Calculated properties

Calculations on TiGa$_{2}$O$_{4}$Se (No. 30) with r2SCAN+U+rVV10 yield a heat of formation of -2.15 eV atom⁻¹.

With r²SCAN, we obtain for PtPd$_{2}$Zr (No. 63) a bulk modulus B$_{0}$ of 202 GPa.

With r2SCAN+rVV10, we obtain for Fe$_{2}$SeS$_{2}$ (No. 166) a net magnetic moment μ of 0.00 μ_B/atom.

With r2SCAN+rVV10, we obtain for NbSbSe$_{4}$ (No. 10) a net magnetic moment μ of 0.00 μ_B/atom.